DFT results

Q: What does r²SCAN give for NaBi5Nb4O18 (Cm, #8)?
A: The mean Bader charge (Na) is 0.89 e, the mean Bader charge (Bi) is 1.99 e, the mean Bader charge (Nb) is 2.85 e and the mean Bader charge (O) is -1.24 e.

Q: What does r2SCAN+rVV10 give for CsTlY2Se4 (P-6m2, #187)?
A: The volume is 30.2 Å³ per atom.

Q: What does r2SCAN+rVV10 give for EuGa2Br8 (C2/m, #12)?
A: The site moments (Eu) is 6.89 μB.

Q: What does r²SCAN give for BaZnGa (C2/m, #12)?
A: The bulk modulus is 32 GPa.

Task: estimate the r2SCAN+rVV10 result for AgS2IO8 (C2/m).
Answer: electrons per atom (filled shells, O 2p) 4.8 and band centre from the valence band top (filled shells, O 2p) -4.32 eV

Task: estimate the r2SCAN+U result for TaVO4 (P2/c, #13).
Answer: bulk over shear modulus 2.43, longitudinal sound speed 6.75 km/s, transverse sound speed 3.48 km/s, mean sound speed 3.90 km/s, Debye temperature 523 K and minimum lattice thermal conductivity 1.5 W/(m K)

Task: estimate the r²SCAN result for Ag2CrV2S6 (C2/m, #12).
Answer: largest spin moment within a sphere 2.52 μB

Task: estimate the r2SCAN+rVV10 result for ZnInSb2 (I-42d, #122).
Answer: nearest neighbours (Zn–Sb) 2.61 Å and nearest neighbours (In–Sb) 2.82 Å